Computed values

1. monoclinic FeCO3 (No. 15): r²SCAN+U shifted to the HSE06 gap threshold energy for direct absorption of 1 per micrometer 4.12 eV, calculated absorption onset energy minus bandgap 0.24 eV, threshold energy for direct absorption of 10 per micrometer 5.60 eV, absorption coefficient at 589 nm from direct transitions 0.00 per μm, ideal solar conversion efficiency of a 0.5 micron thick PV cell without phonon-assisted absorption 0.0 %
2. triclinic C20H20I2N8 (No. 2): r²SCAN+rVV10 shifted to the HSE06 gap threshold energy for direct absorption of 1 per micrometer 3.58 eV, calculated absorption onset energy minus bandgap 0.06 eV, threshold energy for direct absorption of 10 per micrometer 4.23 eV, absorption coefficient at 589 nm from direct transitions 0.00 per μm, ideal solar conversion efficiency of a 0.5 micron thick PV cell without phonon-assisted absorption 0.9 %
3. TlIn2F7 (Cmmm): r²SCAN shifted to the HSE06 gap threshold energy for direct absorption of 1 per micrometer 5.48 eV, calculated absorption onset energy minus bandgap 0.35 eV, threshold energy for direct absorption of 10 per micrometer 5.77 eV, absorption coefficient at 589 nm from direct transitions 0.00 per μm, ideal solar conversion efficiency of a 0.5 micron thick PV cell without phonon-assisted absorption 0.0 %
4. orthorhombic Rb2MgBr3Cl (No. 71): r²SCAN+rVV10 shifted to the HSE06 gap threshold energy for direct absorption of 1 per micrometer 5.57 eV, calculated absorption onset energy minus bandgap 0.20 eV, threshold energy for direct absorption of 10 per micrometer 6.45 eV, absorption coefficient at 589 nm from direct transitions 0.00 per μm, ideal solar conversion efficiency of a 0.5 micron thick PV cell without phonon-assisted absorption 0.0 %
5. monoclinic Hg2SeO2F2 (No. 13): r²SCAN+rVV10 shifted to the HSE06 gap threshold energy for direct absorption of 1 per micrometer 4.62 eV, calculated absorption onset energy minus bandgap 0.29 eV, threshold energy for direct absorption of 10 per micrometer 4.74 eV, absorption coefficient at 589 nm from direct transitions 0.00 per μm, ideal solar conversion efficiency of a 0.5 micron thick PV cell without phonon-assisted absorption 0.0 %
6. rhombohedral Rb4YAc3O8 (No. 166): r²SCAN shifted to the HSE06 gap with spin–orbit coupling threshold energy for direct absorption of 1 per micrometer 4.46 eV, calculated absorption onset energy minus bandgap 0.54 eV, threshold energy for direct absorption of 10 per micrometer 5.20 eV, absorption coefficient at 589 nm from direct transitions 0.00 per μm, ideal solar conversion efficiency of a 0.5 micron thick PV cell without phonon-assisted absorption 0.0 %
7. Na3PO2S2 (Pbca): r²SCAN shifted to the HSE06 gap threshold energy for direct absorption of 1 per micrometer 4.93 eV, calculated absorption onset energy minus bandgap 0.28 eV, threshold energy for direct absorption of 10 per micrometer 5.46 eV, absorption coefficient at 589 nm from direct transitions 0.00 per μm, ideal solar conversion efficiency of a 0.5 micron thick PV cell without phonon-assisted absorption 0.0 %
8. monoclinic HfO2: r²SCAN shifted to the HSE06 gap threshold energy for direct absorption of 1 per micrometer 5.78 eV, calculated absorption onset energy minus bandgap 0.09 eV, threshold energy for direct absorption of 10 per micrometer 6.55 eV, absorption coefficient at 589 nm from direct transitions 0.00 per μm, ideal solar conversion efficiency of a 0.5 micron thick PV cell without phonon-assisted absorption 0.0 %
9. Na2CeCdO4 (P2/m): r²SCAN shifted to the HSE06 gap threshold energy for direct absorption of 1 per micrometer 3.96 eV, calculated absorption onset energy minus bandgap 0.09 eV, threshold energy for direct absorption of 10 per micrometer 4.24 eV, absorption coefficient at 589 nm from direct transitions 0.00 per μm, ideal solar conversion efficiency of a 0.5 micron thick PV cell without phonon-assisted absorption 0.1 %
10. tetragonal Cs4TiS4 (No. 137): r²SCAN+rVV10 shifted to the HSE06 gap threshold energy for direct absorption of 1 per micrometer 3.81 eV, calculated absorption onset energy minus bandgap 0.15 eV, threshold energy for direct absorption of 10 per micrometer 3.88 eV, absorption coefficient at 589 nm from direct transitions 0.00 per μm, ideal solar conversion efficiency of a 0.5 micron thick PV cell without phonon-assisted absorption 0.3 %
11. monoclinic LaMoO4Cl (No. 14): r²SCAN shifted to the HSE06 gap threshold energy for direct absorption of 1 per micrometer 4.54 eV, calculated absorption onset energy minus bandgap 0.40 eV, threshold energy for direct absorption of 10 per micrometer 4.95 eV, absorption coefficient at 589 nm from direct transitions 0.00 per μm, ideal solar conversion efficiency of a 0.5 micron thick PV cell without phonon-assisted absorption 0.0 %
12. trigonal CsInHfF6 (No. 149): r²SCAN shifted to the HSE06 gap threshold energy for direct absorption of 1 per micrometer 5.08 eV, calculated absorption onset energy minus bandgap 0.22 eV, threshold energy for direct absorption of 10 per micrometer 5.08 eV, absorption coefficient at 589 nm from direct transitions 0.00 per μm, ideal solar conversion efficiency of a 0.5 micron thick PV cell without phonon-assisted absorption 0.0 %
13. rhombohedral Mg3MnI8 (No. 166): r²SCAN+U+rVV10 shifted to the HSE06 gap threshold energy for direct absorption of 1 per micrometer 4.21 eV, calculated absorption onset energy minus bandgap 0.43 eV, threshold energy for direct absorption of 10 per micrometer 4.98 eV, absorption coefficient at 589 nm from direct transitions 0.00 per μm, ideal solar conversion efficiency of a 0.5 micron thick PV cell without phonon-assisted absorption 0.0 %
14. monoclinic Fr2NaAsO4 (No. 11): r²SCAN shifted to the HSE06 gap threshold energy for direct absorption of 1 per micrometer 5.74 eV, calculated absorption onset energy minus bandgap 0.65 eV, threshold energy for direct absorption of 10 per micrometer 6.45 eV, absorption coefficient at 589 nm from direct transitions 0.00 per μm, ideal solar conversion efficiency of a 0.5 micron thick PV cell without phonon-assisted absorption 0.0 %
15. tetragonal Ca3Fe2O5Br2 (No. 139): r²SCAN+U+rVV10 shifted to the HSE06 gap threshold energy for direct absorption of 1 per micrometer 3.87 eV, calculated absorption onset energy minus bandgap 0.19 eV, threshold energy for direct absorption of 10 per micrometer 4.03 eV, absorption coefficient at 589 nm from direct transitions 0.00 per μm, ideal solar conversion efficiency of a 0.5 micron thick PV cell without phonon-assisted absorption 0.2 %
16. monoclinic Ti2(PO4)2(SeO4) (No. 9): r²SCAN shifted to the HSE06 gap threshold energy for direct absorption of 1 per micrometer 4.45 eV, calculated absorption onset energy minus bandgap 0.10 eV, threshold energy for direct absorption of 10 per micrometer 4.60 eV, absorption coefficient at 589 nm from direct transitions 0.00 per μm, ideal solar conversion efficiency of a 0.5 micron thick PV cell without phonon-assisted absorption 0.0 %